DFT results

Formula, Symmetry, Method, Remark, Result
Sr₂HgGe, Fm-3m, PET-OMAD-S (machine-learned potential), -, shear modulus (VRH average) 24.86 GPa; VRH-averaged elastic modulus E 60.51 GPa; elastic stiffness c11 70.21 GPa; elastic stiffness c12 18.32 GPa; elastic stiffness c44 24.17 GPa; Poisson's ratio (Voigt–Reuss–Hill average) 0.217
ordered Ba₀.₅Sr₀.₂₅Ca₀.₂₅S, P2/m, PET-OMAD-S (machine-learned potential), -, shear modulus (VRH average) 29.53 GPa; VRH-averaged elastic modulus E 73.56 GPa; Poisson's ratio (Voigt–Reuss–Hill average) 0.245; longitudinal sound speed in the polycrystalline material 4.722 km/s; transverse elastic wave velocity in the polycrystal 2.743 km/s; Debye temperature from elastic wave velocities 298.2 K
Sr₂ZnPBi, P2₁/m, PBEsol, -, shear modulus (VRH average) 19.36 GPa; VRH-averaged elastic modulus E 48.91 GPa; Poisson's ratio (Voigt–Reuss–Hill average) 0.263; longitudinal sound speed in the polycrystalline material 3.362 km/s; transverse elastic wave velocity in the polycrystal 1.906 km/s
Sc2Al3Ge, R-3m, MACE-MPA-0 (machine-learned potential), -, shear modulus (VRH average) 58.74 GPa; VRH-averaged elastic modulus E 146.2 GPa; elastic stiffness c11 173.4 GPa; elastic stiffness c12 58.32 GPa; elastic stiffness c13 58.13 GPa; elastic stiffness c33 162.6 GPa
CaPdAu, Imma, PET-OMat-S (machine-learned potential), -, shear modulus (VRH average) 37.04 GPa; VRH-averaged elastic modulus E 97.59 GPa; Poisson's ratio (Voigt–Reuss–Hill average) 0.317; longitudinal sound speed in the polycrystalline material 3.855 km/s; transverse elastic wave velocity in the polycrystal 1.994 km/s; Debye temperature from elastic wave velocities 243.2 K
ordered In₀.₅Al₀.₅P₀.₅Sb₀.₅, P222₁, PBEsol+D3(BJ)+SOC, -, shear modulus (VRH average) 29.25 GPa; VRH-averaged elastic modulus E 76.21 GPa; Poisson's ratio (Voigt–Reuss–Hill average) 0.303; calculated Vickers hardness (empirical relation) 4.416 GPa; longitudinal sound speed in the polycrystalline material 4.699 km/s; transverse elastic wave velocity in the polycrystal 2.499 km/s
InGa₃Al₂Sb₆, Pmm2, PET-OMAD-S+D3(BJ) (machine-learned potential), -, shear modulus (VRH average) 25.54 GPa; VRH-averaged elastic modulus E 65.90 GPa; Poisson's ratio (Voigt–Reuss–Hill average) 0.290; calculated Vickers hardness (empirical relation) 3.857 GPa; longitudinal sound speed in the polycrystalline material 4.017 km/s; transverse elastic wave velocity in the polycrystal 2.184 km/s
HIrSSe, R3m, MACE-MPA-0 (machine-learned potential), -, shear modulus (VRH average) 17.77 GPa; VRH-averaged elastic modulus E 47.02 GPa; elastic stiffness c11 115.2 GPa; elastic stiffness c12 40.13 GPa; elastic stiffness c13 11.20 GPa; elastic stiffness c33 66.72 GPa
Ti₃MoAl₂, P-3m1, PET-MAD-S 1.6 (machine-learned potential), -, shear modulus (VRH average) 62.63 GPa; VRH-averaged elastic modulus E 162.0 GPa; elastic stiffness c11 226.1 GPa; elastic stiffness c12 95.88 GPa; elastic stiffness c13 72.82 GPa; elastic stiffness c33 242.9 GPa
NiSnTe₂, R-3m, MACE-MPA-0 (machine-learned potential), -, shear modulus (VRH average) 26.76 GPa; VRH-averaged elastic modulus E 69.74 GPa; elastic stiffness c11 90.45 GPa; elastic stiffness c12 28.97 GPa; elastic stiffness c13 53.30 GPa; elastic stiffness c33 82.29 GPa
PbVO₂H, P4/mmm, HSE06, not the ground state, shear modulus (VRH average) 80.42 GPa; VRH-averaged elastic modulus E 203.3 GPa; elastic stiffness c11 308.5 GPa; elastic stiffness c12 124.0 GPa; elastic stiffness c13 69.69 GPa; elastic stiffness c33 198.2 GPa
ZnMoN₂, P6₃/mmc, PET-MAD-S 1.6+D3(BJ) (machine-learned potential), -, shear modulus (VRH average) 136.4 GPa; VRH-averaged elastic modulus E 353.3 GPa; elastic stiffness c11 569.9 GPa; elastic stiffness c12 181.1 GPa; elastic stiffness c13 146.2 GPa; elastic stiffness c33 505.4 GPa
K₂MgI₄, I4/mmm, PBEsol, -, shear modulus (VRH average) 5.82 GPa; VRH-averaged elastic modulus E 15.41 GPa; elastic stiffness c11 27.90 GPa; elastic stiffness c12 5.82 GPa; elastic stiffness c13 9.24 GPa
rocksalt calcium monotelluride, -, r2SCAN, -, shear modulus (VRH average) 26.43 GPa; VRH-averaged elastic modulus E 65.01 GPa; elastic stiffness c11 90.86 GPa; elastic stiffness c12 14.73 GPa; elastic stiffness c44 20.63 GPa; highest zone-center phonon frequency of the computed cell 169.1 cm⁻¹
HfCuGa, P-6m2, SevenNet-l3i5 (machine-learned potential), -, shear modulus (VRH average) 35.64 GPa; VRH-averaged elastic modulus E 98.05 GPa; elastic stiffness c11 178.6 GPa; elastic stiffness c12 104.1 GPa; elastic stiffness c13 114.8 GPa; elastic stiffness c33 156.5 GPa
ZrNiSi₂, P4/nmm, PET-OMAD-S (machine-learned potential), -, shear modulus (VRH average) 89.66 GPa; VRH-averaged elastic modulus E 220.8 GPa; elastic stiffness c11 237.0 GPa; elastic stiffness c12 90.90 GPa; elastic stiffness c13 98.73 GPa; elastic stiffness c33 186.5 GPa
NbNi₄Al₅, P4/mmm, MACE-MPA-0 (machine-learned potential), -, shear modulus (VRH average) 77.30 GPa; VRH-averaged elastic modulus E 201.8 GPa; elastic stiffness c11 226.2 GPa; elastic stiffness c12 135.0 GPa; elastic stiffness c13 147.5 GPa; elastic stiffness c33 241.8 GPa
BaAl2Se4, I4/m, MACE-MPA-0 (machine-learned potential), -, shear modulus (VRH average) 7.89 GPa; VRH-averaged elastic modulus E 21.17 GPa; elastic stiffness c11 36.26 GPa; elastic stiffness c12 15.46 GPa; elastic stiffness c13 8.32 GPa; elastic stiffness c33 65.91 GPa
Lu₂ScInO, P4/mmm, MACE-MPA-0 (machine-learned potential), -, shear modulus (VRH average) 57.94 GPa; VRH-averaged elastic modulus E 141.3 GPa; elastic stiffness c11 135.1 GPa; elastic stiffness c12 44.37 GPa; elastic stiffness c13 62.71 GPa; elastic stiffness c33 152.2 GPa
MoSi2C3, Imm2, SevenNet-0 (machine-learned potential), -, shear modulus (VRH average) 52.15 GPa; VRH-averaged elastic modulus E 143.7 GPa; Poisson's ratio (Voigt–Reuss–Hill average) 0.378; longitudinal sound speed in the polycrystalline material 7.504 km/s; transverse elastic wave velocity in the polycrystal 3.328 km/s; Debye temperature from elastic wave velocities 501.9 K
InAl₇As₅Bi₃, R3m, PET-OMat-S+D3(BJ) (machine-learned potential), -, shear modulus (VRH average) 27.97 GPa; VRH-averaged elastic modulus E 72.02 GPa; elastic stiffness c11 97.75 GPa; elastic stiffness c12 36.71 GPa; elastic stiffness c13 33.13 GPa; elastic stiffness c33 107.1 GPa
ordered HfSi₀.₅Ge₀.₅, Pmn2₁, PET-OMat-S (machine-learned potential), -, shear modulus (VRH average) 74.61 GPa; VRH-averaged elastic modulus E 189.4 GPa; highest zone-center phonon frequency of the computed cell 342.5 cm⁻¹; HfSi–HfGe mixing energy (Pnma endmembers as reference) 15.87 meV atom⁻¹; Poisson's ratio (Voigt–Reuss–Hill average) 0.270; longitudinal sound speed in the polycrystalline material 4.709 km/s
TiNiSi, P6₃mc, PET-OMat-S (machine-learned potential), -, shear modulus (VRH average) 91.58 GPa; VRH-averaged elastic modulus E 231.2 GPa; elastic stiffness c11 309.5 GPa; elastic stiffness c12 117.7 GPa; elastic stiffness c13 109.2 GPa; elastic stiffness c33 202.6 GPa
lithium hexafluoroarsenate(V), R-3, PBEsol, -, shear modulus (VRH average) 16.22 GPa; VRH-averaged elastic modulus E 36.49 GPa; elastic stiffness c11 31.45 GPa; elastic stiffness c12 -1.96 GPa; elastic stiffness c13 12.31 GPa